Computed values

compound  symmetry  system  theory  remark  result
antiperovskite Sr3SnO  Pm-3m  -0.8% uniaxial strain along [001]  PBEsol+D3  -  strain energy 0.516 meV/atom; uniaxial stress σ (positive in tension) -0.819 GPa
TaSn2  I4/mcm  -  r2SCAN  -  c-axis resistivity–mean free path product 10.55 10⁻¹⁶ Ω m²
Lu2Sc4TaO12  P1, #1  -  PBEsol  doubtful: the average over energy may be far from the value at the Fermi level itself, and can even change the other way  average DOS within approximately ±0.4 eV of the Fermi level 0.554 states/eV per atom
half-Heusler HfIrBi  F-43m, #216  -  PBEsol  -  mean atomic volume 21.6 Å³/atom
TiIrFeGe  I-4m2, #119  -  PBEsol  without LO-TO splitting  maximum zone-center phonon frequency (no LO-TO splitting) 276 cm^-1
CaLiYIn  F-43m, #216  -  HSE06  -  single-crystal elastic constant C44 39.49 GPa; Poisson's ratio νH in the Hill approximation 0.203; speed of sound (longitudinal, polycrystalline) 4.526 km s⁻¹; transverse elastic wave velocity in the polycrystal 2.762 km s⁻¹; Debye temperature ΘD from the average sound velocity 302.1 K
CaIn2PbBr6  R3, #146  +3% uniaxial strain along [0001], other dimensions held  r2SCAN  -  static dielectric constant κ 18.0
ordered Ge0.3Si0.7  Imm2, #44  -0.5% uniaxial strain along [010]  PBEsol  -  softest optical mode frequency at q = 0 (negative if unstable) 75.98 cm^-1
NaAuF6  R-3m  at 1.5 GPa  r2SCAN  -  softest optical mode frequency at q = 0 (negative if unstable) -72.26 cm^-1
NbMoCN  P-6m2, #187  -  PBEsol  -  bulk modulus K 340 GPa
AgIn  Cmcm, #63  -  OFR2  -  average DOS within approximately ±0.2 eV of the Fermi level 0.323 states/eV per atom
PdNiGe2Si2  R-3m, #166  -  SevenNet-0 (machine-learned potential)  doubtful: it relaxed to a cell whose proportions differ from the given one's by over 8%  enthalpy of formation -0.27 eV atom⁻¹